First-principles data

IrGe [P4/nmm, No. 129]; GGA-PBEsol (remark: doubtful: the cell is unstable against strain in DFT); single-crystal elastic constant C11 170.7 GPa; single-crystal elastic constant C12 277.6 GPa; single-crystal elastic constant C13 163.2 GPa; single-crystal elastic constant C33 314.1 GPa; single-crystal elastic constant C44 40.52 GPa
Pb5HgSe3Te3 [P3m1, No. 156]; PET-MAD-S 1.6 (machine-learned potential) (remark: doubtful: the cell is unstable against strain in DFT); single-crystal elastic constant C11 32.09 GPa; single-crystal elastic constant C12 62.99 GPa; single-crystal elastic constant C13 35.10 GPa; single-crystal elastic constant C33 61.95 GPa; single-crystal elastic constant C44 -14.52 GPa
Ba2PtGa [R3m, No. 160]; SevenNet-l3i5 (machine-learned potential); single-crystal elastic constant C11 40.30 GPa; single-crystal elastic constant C12 22.88 GPa; single-crystal elastic constant C13 0.10 GPa; single-crystal elastic constant C33 -0.05 GPa; single-crystal elastic constant C44 -0.04 GPa
AlScGa [P63/mmc, No. 194]; PET-OMat-S (machine-learned potential); single-crystal elastic constant C11 73.44 GPa; single-crystal elastic constant C12 106.8 GPa; single-crystal elastic constant C13 33.59 GPa; single-crystal elastic constant C33 159.8 GPa; single-crystal elastic constant C44 13.70 GPa
NiZnGaAl [F-43m, No. 216]; SevenNet-l3i5 (machine-learned potential) (remark: doubtful: the cell is unstable against strain in DFT); single-crystal elastic constant C11 108.8 GPa; single-crystal elastic constant C12 125.8 GPa; single-crystal elastic constant C44 34.53 GPa
ZrNbMo2Ge2 [P4mm, No. 99]; PET-OMAD-S (machine-learned potential) (remark: doubtful: the cell is unstable against strain in DFT); single-crystal elastic constant C11 199.7 GPa; single-crystal elastic constant C12 218.1 GPa; single-crystal elastic constant C13 95.80 GPa; single-crystal elastic constant C33 347.1 GPa; single-crystal elastic constant C44 49.53 GPa
CaMg2Al2 [I4/mmm, No. 139]; GGA-PBEsol (remark: doubtful: the cell is unstable against strain in DFT); single-crystal elastic constant C11 26.15 GPa; single-crystal elastic constant C12 66.46 GPa; single-crystal elastic constant C13 29.50 GPa; single-crystal elastic constant C33 97.89 GPa; single-crystal elastic constant C44 35.81 GPa
CdPtAl5 [P4/mmm, No. 123]; MACE-MPA-0 (machine-learned potential); single-crystal elastic constant C11 138.1 GPa; single-crystal elastic constant C12 55.34 GPa; single-crystal elastic constant C13 67.63 GPa; single-crystal elastic constant C33 123.0 GPa; single-crystal elastic constant C44 -1.98 GPa
RbKPb2Sb2 [P4mm]; MACE-MPA-0 (machine-learned potential); single-crystal elastic constant C11 18.06 GPa; single-crystal elastic constant C12 17.87 GPa; single-crystal elastic constant C13 13.47 GPa; single-crystal elastic constant C33 22.24 GPa; single-crystal elastic constant C44 4.67 GPa
Zn8Al [I4/mmm, No. 139]; SevenNet-l3i5 (machine-learned potential); single-crystal elastic constant C11 79.26 GPa; single-crystal elastic constant C12 84.18 GPa; single-crystal elastic constant C13 66.17 GPa; single-crystal elastic constant C33 98.09 GPa; single-crystal elastic constant C44 -1.93 GPa
MnIrPtAl [F-43m, No. 216]; GGA-PBEsol (remark: doubtful: the cell is unstable against strain in DFT); single-crystal elastic constant C11 136.1 GPa; single-crystal elastic constant C12 269.3 GPa; single-crystal elastic constant C44 126.0 GPa
AgTlSnCl6 [P312, No. 149]; SevenNet-l3i5 (machine-learned potential); single-crystal elastic constant C11 28.05 GPa; single-crystal elastic constant C12 19.19 GPa; single-crystal elastic constant C13 11.04 GPa; single-crystal elastic constant C33 15.90 GPa; single-crystal elastic constant C44 4.13 GPa; maximum zone-centre vibrational frequency of the computational cell 258.0 cm⁻¹
LiYSe2 [R3m, No. 160]; PET-OMat-S (machine-learned potential); single-crystal elastic constant C11 84.28 GPa; single-crystal elastic constant C12 23.53 GPa; single-crystal elastic constant C13 11.89 GPa; single-crystal elastic constant C33 79.20 GPa; single-crystal elastic constant C44 -18.56 GPa
AuCu2In [I-4m2, No. 119]; PET-OMat-S (machine-learned potential); single-crystal elastic constant C11 118.7 GPa; single-crystal elastic constant C12 120.9 GPa; single-crystal elastic constant C13 93.63 GPa; single-crystal elastic constant C33 157.8 GPa; single-crystal elastic constant C44 34.07 GPa
GePb2C2Sn [I-4m2, No. 119]; PET-OMat-S (machine-learned potential) (remark: doubtful: the cell is unstable against strain in DFT); single-crystal elastic constant C11 91.11 GPa; single-crystal elastic constant C12 34.19 GPa; single-crystal elastic constant C13 52.51 GPa; single-crystal elastic constant C33 82.36 GPa; single-crystal elastic constant C44 -9.37 GPa
SrMgO2 [P4/nmm]; GGA-PBEsol (remark: doubtful: the cell is unstable against strain in DFT); single-crystal elastic constant C11 -1222 GPa; single-crystal elastic constant C12 1505 GPa; single-crystal elastic constant C13 38.01 GPa; single-crystal elastic constant C33 197.3 GPa; single-crystal elastic constant C44 46.44 GPa
HfAu2Ga [P4/mmm, No. 123]; SevenNet-l3i5 (machine-learned potential) (remark: doubtful: it relaxed to a cell whose proportions differ from the given one's by over 8%); single-crystal elastic constant C11 102.7 GPa; single-crystal elastic constant C12 90.09 GPa; single-crystal elastic constant C13 71.10 GPa; single-crystal elastic constant C33 89.79 GPa; single-crystal elastic constant C44 -17.52 GPa
KNaCdTe2 [I-4m2, No. 119]; PET-OMat-S (machine-learned potential); single-crystal elastic constant C11 36.77 GPa; single-crystal elastic constant C12 8.72 GPa; single-crystal elastic constant C13 7.14 GPa; single-crystal elastic constant C33 29.82 GPa; single-crystal elastic constant C44 -0.48 GPa
magnesium germanium nitride [R-3m, No. 166]; GGA-PBEsol (remark: doubtful: the cell is unstable against strain in DFT); single-crystal elastic constant C11 126.1 GPa; single-crystal elastic constant C12 43.55 GPa; single-crystal elastic constant C13 47.24 GPa; single-crystal elastic constant C33 325.3 GPa; single-crystal elastic constant C44 -34.81 GPa
CaLaS2F [P4/nmm, No. 129]; GGA-PBEsol (remark: doubtful: the cell is unstable against strain in DFT); single-crystal elastic constant C11 106.0 GPa; single-crystal elastic constant C12 40.99 GPa; single-crystal elastic constant C13 43.00 GPa; single-crystal elastic constant C33 93.72 GPa; single-crystal elastic constant C44 -37.49 GPa
RbLiO [F-43m, No. 216]; DFT-LDA (remark: doubtful: the cell is unstable against strain in DFT); single-crystal elastic constant C11 78.83 GPa; single-crystal elastic constant C12 24.79 GPa; single-crystal elastic constant C44 -237.9 GPa
V3In [Pm-3n, No. 223]; GGA-PBEsol (remark: doubtful: the cell is unstable against strain in DFT); single-crystal elastic constant C11 181.6 GPa; single-crystal elastic constant C12 160.1 GPa; single-crystal elastic constant C44 -15.27 GPa
Pb2In2O5 [P4/mmm, No. 123]; GGA-PBEsol; single-crystal elastic constant C11 121.1 GPa; single-crystal elastic constant C12 220.9 GPa; single-crystal elastic constant C13 71.16 GPa; single-crystal elastic constant C33 132.9 GPa; single-crystal elastic constant C44 23.26 GPa
In2Ge2S7 [Fd-3m, No. 227]; HSE; single-crystal elastic constant C11 157.5 GPa; single-crystal elastic constant C12 52.33 GPa; single-crystal elastic constant C44 -85.87 GPa